Simulation summary

Calculations on Hg3Ga (P63/mmc) with LDA yield a density of states within about 0.2 eV of the Fermi level of 0.298 states/eV per atom.

With PW91, we obtain for ordered W0.75Mo0.25C (Amm2) (ε = +2.25% along [100], all other strain components zero) a density of states within about 0.2 eV of the Fermi level of 0.176 states/eV per atom.

With r²SCAN, we obtain for TaBaO3 (P4/mmm) (under 4 GPa) a density of states within about 0.2 eV of the Fermi level of 0.235 states/eV per atom.

Calculations on InRh2LaSb (I4mm) with PBE yield a density of states within about 0.2 eV of the Fermi level of 0.774 states/eV per atom.

Calculations on Pb2SbVO6 (Pmm2) (ε_[010] = -1%, uniaxial) with PBEsol yield a density of states within about 0.2 eV of the Fermi level of 0.308 states/eV per atom, a spin polarisation near the Fermi level of 80.35 %, a largest spin moment on one atom of 1.112 μB, an energy relative to the unstrained cell of 0.861 meV/atom and a uniaxial stress, positive in tension of -1.835 GPa.

Calculations on Nb2TaCaO6 (Amm2) (-4.5% biaxial strain parallel to (100), zero out-of-plane strain) with PBE yield a density of states within about 0.2 eV of the Fermi level of 0.414 states/eV per atom.

With PW91, we obtain for ordered Ta0.5Nb0.5C (R-3m) (ε_[0001] = +1.5%, uniaxial) a density of states within about 0.2 eV of the Fermi level of 0.339 states/eV per atom and a mean Fermi velocity of 7.466 10⁵ m/s.

With AM05, we obtain for Co2MoNb (Cmmm) a density of states within about 0.2 eV of the Fermi level of 0.944 states/eV per atom and a mean Fermi velocity of 4.032 10⁵ m/s.

With PBE, we obtain for Ni3Co3Cu2 (R-3m) (under 10 GPa) a density of states within about 0.2 eV of the Fermi level of 1.257 states/eV per atom, a spin polarisation near the Fermi level of -75.65 % and a largest spin moment on one atom of 1.803 μB.

With PW91, we obtain for CoSi (Fm-3m) a density of states within about 0.2 eV of the Fermi level of 0.706 states/eV per atom.

With PBEsol, we obtain for GaZrCo2 Heusler alloy a density of states within about 0.2 eV of the Fermi level of 0.476 states/eV per atom, a mean Fermi velocity of 2.962 10⁵ m/s, a spin polarisation near the Fermi level of 60.95 %, a shear modulus (Hill average) of 76.93 GPa, a Young's modulus (Hill average) of 202.5 GPa and an elastic constant C11 of 263.2 GPa.

With PBEsol, we obtain for ordered Zr0.5Ti0.5N (R-3m) (biaxially strained by -1% in the (0001) plane) a density of states within about 0.2 eV of the Fermi level of 0.379 states/eV per atom, an energy relative to the unstrained cell of 3.213 meV/atom and a mean in-plane stress, positive in tension of -4.743 GPa.

Calculations on Si3C2Ge (I-4m2) with PBEsol+D3 yield a density of states within about 0.2 eV of the Fermi level of 0.195 states/eV per atom.

With PBE+D3(BJ), we obtain for CuSe (P4/nmm) a density of states within about 0.2 eV of the Fermi level of 0.680 states/eV per atom and a mean Fermi velocity of 4.742 10⁵ m/s.

With BLYP, we obtain for delta-WC (under 12 GPa) a density of states within about 0.2 eV of the Fermi level of 0.154 states/eV per atom, a mean Fermi velocity of 5.276 10⁵ m/s, a Drude plasma energy (mean over directions) of 3.289 eV, a Drude plasma energy (in the basal plane) of 3.360 eV, a Drude plasma energy (along c) of 3.143 eV and a resistivity times mean free path, ρλ (mean over directions) of 24.73 10⁻¹⁶ Ω m².

Calculations on ZrVN2 (Imm2) with r²SCAN yield a density of states within about 0.2 eV of the Fermi level of 0.216 states/eV per atom, a mean Fermi velocity of 1.819 10⁵ m/s, a spin polarisation near the Fermi level of -62.78 % and a largest spin moment on one atom of 0.688 μB.